Computed values

r²SCAN+rVV10 predicts that a lone Ga ad-atom directly on AlN(101̄0), with no layer in between (remark: this method missed its lab check on metal adatoms) has an adsorption energy from the free atom (negative if bound) of -2.382 eV.
RPBE gives a single Mo adatom on Al(111) with W in a quarter of its top layer (remark: the same calculation in r2SCAN+rVV10 missed its lab check on metal adatoms; the adatom is partly embedded, or the surface buckles under it; the added element's arrangement is assumed) an adsorption energy from the free atom (negative if bound) of -4.051 eV.
RPBE predicts that an Ag adatom on Ir(110) (remark: the same calculation in r2SCAN+rVV10 missed its lab check on metal adatoms) has an adsorption energy from the free atom (negative if bound) of -2.423 eV.
r²SCAN+rVV10 gives an Au adatom on Ru(101̄0) (remark: this method missed its lab check on metal adatoms; the slab's magnetism may be an artefact) an adsorption energy from the free atom (negative if bound) of -4.054 eV.
r²SCAN+rVV10 predicts that a single Pt adatom on bare MgO(100) (remark: this method missed its lab check on metal adatoms) has an adsorption energy from the free atom (negative if bound) of -2.715 eV.
r²SCAN+rVV10 predicts that an Y adatom on Au(111) (remark: this method missed its lab check on metal adatoms) has an adsorption energy from the free atom (negative if bound) of -4.941 eV.
rev-vdW-DF2 predicts that Ta/1T-ZrS₂ monolayer (single adatom) (remark: the same calculation in r2SCAN+rVV10 missed its lab check on metal adatoms) has an adsorption energy from the free atom (negative if bound) of -6.061 eV.
rev-vdW-DF2 gives a single Au adatom on a MoTe₂ monolayer (remark: the same calculation in r2SCAN+rVV10 missed its lab check on metal adatoms) an adsorption energy from the free atom (negative if bound) of -1.271 eV.
RPBE predicts that a Si adatom on Ni(100) (remark: not checked against measurements) has an adsorption energy from the free atom (negative if bound) of -5.339 eV.
r²SCAN+rVV10 predicts that a single Sb adatom on a MoSe₂ monolayer (remark: not checked against measurements) has an adsorption energy from the free atom (negative if bound) of -0.286 eV.
HSE06+D3(BJ)//r²SCAN+rVV10 gives a single In adatom on bare α-quartz SiO2(0001), closed by siloxane bridges (remark: the same calculation in r2SCAN+rVV10 missed its lab check on metal adatoms) an adsorption energy from the free atom (negative if bound) of -0.442 eV.
r²SCAN+rVV10 predicts that a single Al adatom on TiN(111), with a full layer of F in the places of the next N (remark: this method missed its lab check on metal adatoms; the adatom is metastable, as it's lower once it enters or rearranges the surface; an idealized termination) has an adsorption energy from the free atom (negative if bound) of -1.073 eV.
r²SCAN+rVV10 gives a Sb adatom on Zn(0001) (remark: not checked against measurements) an adsorption energy from the free atom (negative if bound) of -2.314 eV.
r²SCAN+rVV10 predicts that a V adatom on Hf(0001) (remark: this method missed its lab check on metal adatoms; the slab's magnetism may be an artefact) has an adsorption energy from the free atom (negative if bound) of -3.945 eV.
HSE06+D3(BJ)//r²SCAN+rVV10 predicts that a single Zn adatom on bare Ge(100), with buckled dimers (p(2×2)) (remark: the same calculation in r2SCAN+rVV10 missed its lab check on metal adatoms) has an adsorption energy from the free atom (negative if bound) of -1.086 eV.
rev-vdW-DF2 predicts that a single Sb adatom on bare NiSi(010), in the setting Pnma, whose b is the shortest axis (remark: not checked against measurements; probably depends on the cell's size; the thin slab distorts; the surface is metastable, as it has a lower form) has an adsorption energy from the free atom (negative if bound) of -3.832 eV.